DFT-r2SCAN gives an In atom (neighbours O at 2.15, 2.23, 2.25, 2.30 and 2.47 Å; H at 1.75 Å; nearest metal Zn at 2.96 Å; 1.75 Å from the defect) at interstitial H (charge -1; as H on metal; nearest metals In at 1.7 Å, Ga at 2.7 Å, Zn at 3.0 Å, Zn at 3.3 Å and Ga at 3.5 Å) in a-InGaZnO4 at a low density of 5.24 g/cm³ (remark: such values missed their lab check, which had only other elements; a learned potential made the glass; usually not the lowest form at this charge; the sign means little, as η is near 1) a ¹¹⁵In quadrupole coupling C_Q (eQV_zz/h) of -315 MHz and a η (EFG) of 0.95.
HSE06 on r²SCAN geometries predicts that an In atom (bonded to 5 O; 2.96 Å from the defect) at interstitial H (charge -1; as H on metal; nearest metals Zn at 1.7 Å, In at 2.0 Å, In at 2.8 Å, In at 3.0 Å and Zn at 3.1 Å) in In-Ga-Zn oxide (amorphous, 5:1:6 metal atomic ratio) (remark: such values missed their lab check, which had only other elements; a learned potential made the glass; usually not the lowest form at this charge) has a ¹¹⁵In quadrupole coupling C_Q (eQV_zz/h) of -176 MHz.
HSE06 on r²SCAN geometries gives an In atom (bonded to 5 O; to 6 O without the defect; 2.38 Å from the defect) at an O vacancy holding one H (charge -1; as H on metal; the missing O was bonded to 2 In and 1 Ga; nearest metals Ga at 1.7 Å, In at 2.3 Å, In at 2.4 Å, Ga at 3.1 Å and In at 3.2 Å) in a-InGaO (In:Ga = 1:1) (remark: such values missed their lab check, which had only other elements; a learned potential made the glass; metals trap two of the electrons, and in HSE06 such forms are almost never as stable as charge +1; the sign means little, as η is near 1) a ¹¹⁵In quadrupole coupling C_Q (eQV_zz/h) of -275 MHz.
LAK on r²SCAN geometries gives an In atom (bonded to 5 O; 2.80 Å from the defect) at interstitial H (charge -1; as a hydroxyl; nearest metals In at 2.6 Å, Ga at 2.6 Å, In at 2.8 Å, In at 2.8 Å and In at 3.1 Å) in a-InGaO (In:Ga = 3:1) (remark: such values missed their lab check, which had only other elements; a learned potential made the glass; it may ionize in a larger cell; metals trap two of the electrons, and in HSE06 such forms are almost never as stable as charge +1; includes a lasting rearrangement of the glass) a ¹¹⁵In quadrupole coupling C_Q (eQV_zz/h) of -59 MHz.
r²SCAN with semicore states predicts that an In atom (bonded to 6 O at 2.07 to 2.32 Å) in In-Ga-Zn oxide (amorphous, 2:1:1 metal atomic ratio) (quenched, defect-free, sample ID 3) (remark: such values missed their lab check, which had only other elements; a learned potential made the glass) has a ¹¹⁵In quadrupole coupling C_Q (eQV_zz/h) of -237 MHz.
LAK on r²SCAN geometries predicts that an In atom (bonded to 6 O at 2.13 to 2.28 Å) in a-InZnO (In:Zn = 1:1) (quenched, defect-free, sample ID 4) (remark: such values missed their lab check, which had only other elements; a learned potential made the glass; the sign means little, as η is near 1) has a ¹¹⁵In quadrupole coupling C_Q (eQV_zz/h) of -89 MHz.
LAK on r²SCAN geometries predicts that an In atom (bonded to 6 O; 3.95 Å from the defect) at interstitial H (charge -1; as a hydroxyl; nearest metals Ga at 2.3 Å, In at 2.7 Å, In at 2.7 Å, Zn at 3.1 Å and In at 3.2 Å) in In-Ga-Zn oxide (amorphous, 3:1:2 metal atomic ratio) (remark: such values missed their lab check, which had only other elements; a learned potential made the glass; metals trap two of the electrons, and in HSE06 such forms are almost never as stable as charge +1; includes a lasting rearrangement of the glass) has a ¹¹⁵In quadrupole coupling C_Q (eQV_zz/h) of -248 MHz.
LAK on r²SCAN geometries gives an In atom (bonded to 6 O; 3.03 Å from the defect) at interstitial H (charge -1; as H on metal; nearest metals In at 1.9 Å, In at 1.9 Å, In at 2.1 Å, In at 3.0 Å and In at 3.2 Å) in a-InZnO (In:Zn = 5:1) (remark: such values missed their lab check, which had only other elements; a learned potential made the glass; usually not the lowest form at this charge; the sign means little, as η is near 1) a ¹¹⁵In quadrupole coupling C_Q (eQV_zz/h) of -183 MHz.
DFT-r2SCAN gives an In atom (bonded to 6 O at 2.04 to 2.39 Å) in a-In2O3 (quenched, defect-free, sample ID 1) (remark: such values missed their lab check, which had only other elements; a learned potential made the glass; the sign means little, as η is near 1) a ¹¹⁵In quadrupole coupling C_Q (eQV_zz/h) of 272 MHz and a η (EFG) of 0.93.
HSE06 on r²SCAN geometries gives an In atom (bonded to 5 O; 3.45 Å from the defect) at an O vacancy (charge +2; the missing O was bonded to 3 In and 1 Zn; nearest metals Zn at 2.1 Å, In at 2.4 Å, In at 2.7 Å, In at 2.8 Å and Ga at 3.2 Å) in amorphous In-Ga-Zn oxide (In:Ga:Zn = 4:1:1) (remark: such values missed their lab check, which had only other elements; a learned potential made the glass; includes a lasting rearrangement of the glass) a ¹¹⁵In quadrupole coupling C_Q (eQV_zz/h) of 226 MHz.
LAK on r²SCAN geometries predicts that an In atom (neighbours O at 2.05, 2.13, 2.14 and 2.34 Å; H at 1.77 Å; nearest metal Ga at 3.16 Å; 1.77 Å from the defect) at an O vacancy holding two H (charge 0; as two H on metals; the missing O was bonded to 3 In; nearest metals In at 2.0 Å, In at 2.2 Å, In at 2.3 Å, Ga at 3.0 Å and Zn at 3.1 Å) in In-Ga-Zn oxide (amorphous, 4:2:3 metal atomic ratio) (remark: such values missed their lab check, which had only other elements; a learned potential made the glass) has a ¹¹⁵In quadrupole coupling C_Q (eQV_zz/h) of -147 MHz and a η (EFG) of 0.44.
HSE06 on r²SCAN geometries gives an In atom (bonded to 6 O at 2.10 to 2.31 Å) in In-Ga-Zn oxide (amorphous, 1:4:1 metal atomic ratio) (quenched, defect-free, sample ID 2) (remark: such values missed their lab check, which had only other elements; a learned potential made the glass; the sign means little, as η is near 1) a ¹¹⁵In quadrupole coupling C_Q (eQV_zz/h) of 199 MHz.
LAK on r²SCAN geometries predicts that an In atom (with a share of the trapped electrons; neighbours O at 2.16, 2.19, 2.22 and 2.28 Å; nearest metal Zn at 2.77 Å; 1.89 Å from the defect) at an O vacancy (charge 0; the missing O was bonded to 2 In and 2 Zn; nearest metals Zn at 1.5 Å, In at 1.9 Å, In at 2.4 Å, Zn at 2.6 Å and Zn at 3.0 Å) in a-InZnO (In:Zn = 1:3) (remark: such values missed their lab check, which had only other elements; a learned potential made the glass; it may ionize in a larger cell; includes a lasting rearrangement of the glass) has a ¹¹⁵In quadrupole coupling C_Q (eQV_zz/h) of 297 MHz and a η (EFG) of 0.65.